DFT results

Task: estimate the rev-vdW-DF2 result for an ordered monolayer of the phosphonic acid C7H9O3P (R-PO(OH)2 → RPO3H* + H*, R = benzyl, H* on a surface anion) on rutile SnO2, clean (110) surface (4.66 × 10¹⁴ molecules/cm², 2 per cell) (remark: not checked against measurements; sensitive to the slab's thickness; not every molecule is bonded to the surface; a proton has passed between the heads, so the equation gives their average form).
Answer: SAM formation energy per molecule vs the unfunctionalized surface and gas-phase precursor (negative if exothermic) -2.81 eV and areal reaction energy ΔE/A (uncoated surface and gas as reference, ΔE < 0 favorable) -13.1 eV/nm²

Task: estimate the r2SCAN+rVV10 on rev-vdW-DF2 geometries result for an ordered monolayer of the phosphonic acid C12H27O3P (R-PO(OH)2 → RPO3H* + ½ H2, R = dodecyl) on bare Ti(0001) substrate (4.49 × 10¹⁴ molecules/cm², 1 per cell) (remark: not checked against measurements; r2SCAN+rVV10's magnetism here may be an artefact; without spin, though the layer may be magnetic).
Answer: SAM formation energy per molecule vs the unfunctionalized surface and gas-phase precursor (negative if exothermic) -5.15 eV

Task: estimate the BEEF-vdW on rev-vdW-DF2 geometries result for an ordered monolayer of the amine C12H27N (R-NH2 → RNH2*, R = dodecyl) on bare β-Ga2O3(010) (2.91 × 10¹⁴ molecules/cm², 2 per cell) (remark: not checked against measurements; the uncoated surface has a lower, rebuilt form; includes a rearrangement of the surface).
Answer: SAM formation energy per molecule vs the unfunctionalized surface and gas-phase precursor (negative if exothermic) -2.15 eV

Q: What does rev-vdW-DF2 give for an ordered monolayer of the phosphonic acid C11H26NO3P (R-PO(OH)2 → RPO3H* + H*, R = 11-aminoundecyl, H* on a surface anion) on bare rutile TiO2(110) (2.61 molecules per nm², 1 per cell) (remark: not checked against measurements; sensitive to the slab's thickness)?
A: The SAM formation energy per molecule vs the unfunctionalized surface and gas-phase precursor (negative if exothermic) is -3.48 eV and the areal reaction energy ΔE/A (uncoated surface and gas as reference, ΔE < 0 favorable) is -9.1 eV/nm².